r2SCAN gives the neutral aluminum vacancy in Zr3NiAuCuAl3 (P3) (27-atom cell, from the pure elements) a formation energy E_f of 3.1 eV.
PBEsol gives the neutral zirconium vacancy in Zr4IrGa (P4/mcc) (24-atom cell, from the pure elements) a formation energy E_f of 2.9 eV.
r2SCAN predicts that a neutral Sr vacancy (next to 4 Au and 8 Ge) in Sr2AuGe3 (Fmmm) (24-atom cell, from the pure elements) has a formation energy E_f of 3.4 eV.
PET-OMat-S (machine-learned potential) gives the neutral manganese self-interstitial in CsLiMnTe2 (I-4m2) (45-atom cell, from the pure elements) (remark: not the ground state) a formation energy E_f of 2.1 eV.
PBEsol predicts that a neutral arsenic-on-gallium antisite defect (site 1 of 4) in Ga4Al4AsSb7 (P1) (32-atom cell, from the pure elements) has a formation energy E_f of 1.4 eV.
BEEF-vdW predicts that a neutral Mo vacancy in VMo2 (I4/mmm) (27-atom cell, Mo-rich) (remark: doubtful: it includes the strain energy of another functional's geometry) has a formation energy E_f of 3.8 eV.
PET-OMat-S+D3(BJ) (machine-learned potential) predicts that the neutral bromine vacancy in Sr2SbBr (R-3m) (28-atom cell, from the pure elements) has a formation energy E_f of 4.4 eV.
PET-OMat-S (machine-learned potential) gives the neutral zirconium vacancy in ZrTiFe2 (P4/mmm) (32-atom cell, from the pure elements) a formation energy E_f of 2.8 eV.
PBEsol gives a neutral scandium-on-silver antisite defect in ScAgTe2 (R3m) (28-atom cell, from the pure elements) a formation energy E_f of -0.8 eV.
PBEsol predicts that a neutral rhodium-on-cobalt antisite defect in Rh2CoAl4 (P4/mmm) (28-atom cell, from the pure elements) has a formation energy E_f of -1.0 eV.
r2SCAN predicts that the neutral silicon vacancy (8-fold site) in Ca2ScPt4Si3 (C222) (30-atom cell, from the pure elements) (remark: doubtful: it includes the strain energy of another functional's geometry) has a formation energy E_f of 2.1 eV.
BEEF-vdW gives a neutral Al vacancy in Y8GaAl2 (P-1) (33-atom cell, from the pure elements) (remark: doubtful: it includes the strain energy of another functional's geometry) a formation energy E_f of 1.9 eV.
PET-OMat-S (machine-learned potential) predicts that the neutral palladium vacancy (site 2 of 4) in Mn2Pd9Al (P4/mmm) (48-atom cell, from the pure elements) has a formation energy E_f of 1.5 eV.
r²SCAN+SOC gives a neutral indium-on-rhodium antisite defect in Ca2RhIn3 (R-3m) (24-atom cell, from the pure elements) (remark: doubtful: the cell, or its vacuum, may be too small for this result) a formation energy E_f of 0.5 eV.
MS-B86bl gives a neutral boron interstitial in Au2Cu4Sn3Bi3 (P3m1) (36-atom cell, from the pure elements) (remark: doubtful: it includes the strain energy of another functional's geometry) a formation energy E_f of 2.3 eV.
N12 predicts that a neutral zinc-on-magnesium antisite defect in MgZn4 (C2/m) (30-atom cell, Zn-rich) (remark: doubtful: it includes the strain energy of another functional's geometry) has a formation energy E_f of 0.2 eV.
PBEsol predicts that the neutral titanium vacancy (site 2 of 6) in Ti4O (Pmmm) (30-atom cell, Ti-rich) has a formation energy E_f of 3.7 eV.
r²SCAN+D3(BJ)-ATM gives a neutral H interstitial in Be2La2O5 (C2/c) (36-atom cell, from the pure elements) a formation energy E_f of 2.1 eV.
HSE06 gives the neutral silicon vacancy (4-fold site) in EuRhSi3 (I4mm) (25-atom cell, from the pure elements) (remark: doubtful: it includes the strain energy of another functional's geometry) a formation energy E_f of 1.9 eV.
vdW-DF-cx predicts that the neutral aluminum vacancy in Ti5AlSb2 (C2/c) (32-atom cell, from the pure elements) (remark: doubtful: it includes the strain energy of another functional's geometry) has a formation energy E_f of 3.4 eV.
HSE06 gives a neutral Ge vacancy (site 9 of 14) in SnGe14Si (R3m) (48-atom cell, from the pure elements) (remark: doubtful: it includes the strain energy of another functional's geometry) a formation energy E_f of 2.9 eV.
HSE06 predicts that a neutral ruthenium-on-aluminum antisite defect in MgNbRuAl (F-43m) (32-atom cell, from the pure elements) (remark: doubtful: it includes the strain energy of another functional's geometry) has a formation energy E_f of 3.1 eV.
LDA predicts that the neutral gallium vacancy (site 2 of 3) in Ga3Al3PAs5 (P1) (24-atom cell, from the pure elements) (remark: doubtful: it includes the strain energy of another functional's geometry) has a formation energy E_f of 3.4 eV.
PBEsol predicts that the neutral tellurium vacancy (site 3 of 3) in In3GaTe4 (Pmmm) (32-atom cell, from the pure elements) has a formation energy E_f of 1.5 eV.